Simulation summary

At the DD-r2SCAN level, substitutional arsenic on the oxygen site in m-HfO2 (at the O site with 3 Hf neighbors (average distance 2.08 Å), spin moment 0 μB in the +3 charge state and 1 μB in the +2 charge state, with the +3 charge state in a metastable structure) (remark: it has rearranged away from the named sites; one charge is never the lowest (negative U); other motions may carry the capture; the host also self-traps holes; such barriers missed their lab check, and real ones can be far lower) shows a Marcus barrier height for hole trapping at the defect with charge +2 of 0.25 eV. According to HISS, Hf on Si's site next to interstitial H in α-quartz SiO2 (space group P3221) (net spin 0 μB at charge +1 and 1 μB at charge 0) (remark: one charge is never the lowest (negative U); such barriers missed their lab check, and real ones can be far lower) has an Eb (Marcus), electron capture, q = +1 of 0.06 eV. According to DD-r2SCAN, Cr on Si's site in zinc-blende SiGe (space group F-43m) (an ordered alloy, net spin 2 μB at charge 0 and 3 μB at charge -1) (remark: may be a broken-symmetry spin state; such barriers missed their lab check, and real ones can be far lower) has an Eb (Marcus), electron capture, q = 0 of 0.18 eV and a Marcus barrier height for hole trapping at the defect with charge -1 of 0.62 eV. According to HSE06, substitutional silicon on the zirconium site in monoclinic ZrO2 (space group P2_1/c) (spin magnetic moments of 1 and 0 μB in charge states +1 and 0, respectively, metastable in charge state 0) (remark: it has rearranged away from the named sites; from an extrapolated curve; such barriers missed their lab check, and real ones can be far lower) has an Eb (Marcus), electron capture, q = +1 of 1.41 eV. According to r2SCAN, a carbon vacancy adjacent to a carbon vacancy in 4H-SiC (space group P6_3mc) (both on k sites of C, spin moment 0 μB in charge state 0 and 1 μB in charge state -1) (remark: such barriers missed their lab check, and real ones can be far lower) has an Eb (Marcus), electron capture, q = 0 of 0.04 eV and a Marcus barrier height for hole trapping at the defect with charge -1 of 1.42 eV. At the DD-r2SCAN level, a platinum interstitial defect in α-GaN (total magnetic moment 0 μB for q = +2 and 1 μB for q = +1) (remark: a lower electronic state was found; other motions may carry the capture; such barriers missed their lab check, and real ones can be far lower) shows an Eb (Marcus), electron capture, q = +2 of 1.08 eV. According to r2SCAN, a nitrogen-on-silicon antisite defect in β-Si3N4 (total magnetic moment 1 μB for q = +2 and 0 μB for q = +1) (remark: a lower electronic state was found; other motions may carry the capture; one vibration describes it poorly; one charge would lose its carrier to a band; from an extrapolated curve; such barriers missed their lab check, and real ones can be far lower) has an Eb (Marcus), electron capture, q = +2 of 2.44 eV. According to HISS, a carbon interstitial defect in α-Al2O3 (total magnetic moment 1 μB for q = +3 and 0 μB for q = +2) (remark: the same atoms are lower as another defect; such barriers missed their lab check, and real ones can be far lower) has an Eb (Marcus), electron capture, q = +3 of 1.16 eV, a classical h⁺ capture barrier (CCD curve crossing, q_initial = +2) of 0.03 eV and a Marcus barrier height for hole trapping at the defect with charge +2 of 0.01 eV.